DFT results

- gas-phase electron-impact dissociative ionization TiF₃Cl + e⁻ → Cl⁺ + TiF₃ + 2e⁻: ωB97M-V//ωB97X-D3(BJ) (remark: not checked against measurements) thermodynamic energy threshold E_thr at 0 K 16.88 eV
- gas-phase ion-pair formation e⁻ + As(SiMe3)Cl2 → As(SiMe3)Cl⁺ (rearranged) + Cl⁻ + e⁻: CCSD(T)//ωB97X-D3(BJ) (remark: not checked against measurements) thermodynamic energy threshold E_thr at 0 K 7.49 eV
- gas-phase dissociative electron attachment e⁻ + MoMeF4 → MoMeF3⁻ + F: B2GP-PLYP-D3(BJ)//ωB97X-D3(BJ) (remark: not checked against measurements) thermodynamic energy threshold E_thr at 0 K 2.81 eV
- dissociative electron attachment to gas-phase GaH₂(OH₂) producing GaH₂⁻ and H₂O: r2SCAN-D4//ωB97X-D3(BJ) (remark: not checked against measurements) thermodynamic energy threshold E_thr at 0 K -0.67 eV
- the gas-phase dissociative ionization e⁻ + SiMe3(CH2Ph) → SiMe2(CH2Ph)⁺ (rearranged) + CH3 + 2 e⁻: ωB97M-V//ωB97X-D3(BJ) (remark: not checked against measurements) thermodynamic energy threshold E_thr at 0 K 9.67 eV
- the gas-phase ion-pair formation e⁻ + tBuI → tBu⁺ + I⁻ + e⁻, parent molecule: tert-butyl iodide: CCSD(T)//ωB97X-D3(BJ) (remark: not checked against measurements) thermodynamic energy threshold E_thr at 0 K 6.16 eV
- gas-phase dissociative electron attachment e⁻ + Zr(iPr)Cl3 → Zr(iPr)Cl2 + Cl⁻: r2SCAN-D4//ωB97X-D3(BJ) (remark: not checked against measurements) thermodynamic energy threshold E_thr at 0 K 1.49 eV
- Cl⁻ + MoF₂Cl₂⁺ ion-pair channel of gas-phase MoF₂Cl₃ under electron impact: PBE0-D3(BJ)//ωB97X-D3(BJ) (remark: not checked against measurements) thermodynamic energy threshold E_thr at 0 K 7.83 eV
- non-resonant production of the fragment ion pair Si⁺ + CF₃⁻ by electron impact on gaseous Si(CF₃): PBE0-D3(BJ)//ωB97X-D3(BJ) (remark: not checked against measurements) thermodynamic energy threshold E_thr at 0 K 9.42 eV
- Cl⁻ + Te(SiH₃)⁺ ion-pair channel of gas-phase Te(SiH₃)Cl under electron impact: B2GP-PLYP-D3(BJ)//ωB97X-D3(BJ) (remark: not checked against measurements) thermodynamic energy threshold E_thr at 0 K 7.40 eV
- gas-phase dissociative ionization e⁻ + BMe2(NEt2) → BMe(NEt2) + CH3⁺ + 2 e⁻: PBE0-D3(BJ)//ωB97X-D3(BJ) (remark: not checked against measurements) thermodynamic energy threshold E_thr at 0 K 14.21 eV
- gas-phase ion-pair formation e⁻ + nOctSH → CH3CH2CH2CH2CH2CH2CH2CHSH⁺ + H⁻ + e⁻, parent molecule: 1-octanethiol: PBE0-D3(BJ)//ωB97X-D3(BJ) (remark: not checked against measurements) thermodynamic energy threshold E_thr at 0 K 9.88 eV
- the gas-phase dissociative ionization e⁻ + MgHEt → MgEt + H⁺ + 2 e⁻: CCSD(T)//ωB97X-D3(BJ) (remark: not checked against measurements) thermodynamic energy threshold E_thr at 0 K 16.55 eV
- dissociative electron ionisation of isolated Nb(NH₂)₄ (products: Nb(NH₂)₃, NH₂⁺, 2 e⁻): r2SCAN-D4//ωB97X-D3(BJ) (remark: not checked against measurements) thermodynamic energy threshold E_thr at 0 K 14.89 eV
- gas-phase dissociative electron attachment e⁻ + disilazane → SiH3NH + SiH3⁻: ωB97M-V//ωB97X-D3(BJ) (remark: not checked against measurements) thermodynamic energy threshold E_thr at 0 K 3.21 eV
- gas-phase dissociative electron attachment e⁻ + SnH3(OMe) → SnH3 + OCH3⁻: PBE0-D3(BJ)//ωB97X-D3(BJ) (remark: not checked against measurements) thermodynamic energy threshold E_thr at 0 K 1.69 eV